* Q³ α-cristobalite SiO2(101) surface (4.9 SiOH nm⁻²), gain peak (mostly the bend of CH bonded to two C and Ir) in the infrared difference spectrum (after less before, reacting groups only, field normal to the surface, 20 cm-1 line width) of the step O-H* + Ir(MeCp)(chd) → O-Ir(chd)* + MeCpH (chd = 1,3-cyclohexadiene), 1.6 nm² cell: r2SCAN+rVV10 (remark: not checked against measurements; the product may have lower forms) gain in integrated IR intensity per cell, taken as that of one line of matching height 3.3 km/mol
* amorphous InGaZnO4 with 6.9 OH per nm², gain peak (mostly the O-H stretch of hydrogen-bonded OH bonded to two Zn) in the infrared difference spectrum (after less before, reacting groups only, field normal to the surface, 20 cm-1 line width) of the step O-H* + O-WF5* → (O)2WF4* + HF (earlier: WF6 binds at O-H and loses F as HF), 1.2 nm² cell: r2SCAN+rVV10 (remark: not checked against measurements; one small patch, and a learned potential made the glass; the product may have lower forms) gain in integrated IR intensity per cell, taken as that of one line of matching height 100 km/mol
* hydroxylated (001)-oriented monoclinic HfO2 surface with 7.6 × 10¹⁴ bridging OH/cm², gain peak (mostly the O-H stretch of hydrogen-bonded OH bonded to two Hf; the higher in wavenumber of 2 such) in the infrared difference spectrum (after less before, reacting groups only, field normal to the surface, 20 cm-1 line width) of the step O-H* + O-HfCl3* → (O)2HfCl2* + HCl (earlier: HfCl4 binds at O-H and loses Cl as HCl; one surface proton had also moved), 1.1 nm² cell: r2SCAN+rVV10 (remark: not checked against measurements; the product may have lower forms) gain in integrated IR intensity per cell, taken as that of one line of matching height 3.2 km/mol
* bare Ru(0001), gain peak (mostly the bend of CH bonded to two C and Ru) in the infrared difference spectrum (after less before, reacting groups only, field normal to the surface, 20 cm-1 line width) of the step Cu(acac)2 → Cu(acac)* + acac*, 1.0 nm² cell: r2SCAN+rVV10 (remark: not checked against measurements; the product may have lower forms) gain in integrated IR intensity per cell, taken as that of one line of matching height 13 km/mol
* hydroxylated (001)-oriented monoclinic ZrO2 surface with 7.5 × 10¹⁴ bridging OH/cm², gain peak (mostly the O-H stretch of hydrogen-bonded OH bonded to two Zr; the higher in wavenumber of 2 such) in the infrared difference spectrum (after less before, reacting groups only, field normal to the surface, 20 cm-1 line width) of the step O-H* + SiMe3(NMe2) → O-SiMe3* + HNMe2, 1.1 nm² cell: r2SCAN+rVV10 (remark: not checked against measurements; the product may have lower forms) gain in integrated IR intensity per cell, taken as that of one line of matching height 1.6 km/mol
* (OH + H)/Ge(100)-(2×1) with one pair on every dimer and all pairs oriented alike along the row, gain peak (mostly the symmetric C-H stretch of CH3 bonded to Si) in the infrared difference spectrum (after less before, reacting groups only, field normal to the surface, 20 cm-1 line width) of the step O-H* + SiMe3(NMe2) → O-SiMe3* + HNMe2, 1.3 nm² cell: r2SCAN+rVV10 (remark: not checked against measurements; the product may have lower forms) gain in integrated IR intensity per cell, taken as that of one line of matching height 2.0 km/mol
* uncovered (111) face of aluminum, gain peak (mostly the symmetric C-H stretch of CH3 bonded to C) in the infrared difference spectrum (after less before, reacting groups only, field normal to the surface, 20 cm-1 line width) of the step Ru(dmbd)(CO)3 → Ru(dmbd)(CO)2* + CO* (dmbd = 2,3-dimethylbutadiene), 1.1 nm² cell: r2SCAN+rVV10 (remark: not checked against measurements; the product may have lower forms) gain in integrated IR intensity per cell, taken as that of one line of matching height 6.3 km/mol
* bare silicon (001) surface with a 2×1 reconstruction, gain peak (mostly the symmetric B-H stretch of BH2 bonded to Si) in the infrared difference spectrum (after less before, reacting groups only, field normal to the surface, 20 cm-1 line width) of the step BH3(g) → BH2* + H* (at the two atoms of one dimer (bare Si and bare Si)), 2.4 nm² cell: r2SCAN+rVV10 (remark: not checked against measurements; the product may have lower forms) gain in integrated IR intensity per cell, taken as that of one line of matching height 25 km/mol
* diamond (111) slab with every top-layer C capped by a single H, gain peak (mostly the rock of CH3 bonded to N; the highest in wavenumber of 3 such) in the infrared difference spectrum (after less before, reacting groups only, field normal to the surface, 20 cm-1 line width) of the step C-H* + Hf(NMe2)4 → C-Hf(NMe2)3* + HNMe2, 0.9 nm² cell: r2SCAN+rVV10 (remark: not checked against measurements; the product may have lower forms) gain in integrated IR intensity per cell, taken as that of one line of matching height 11 km/mol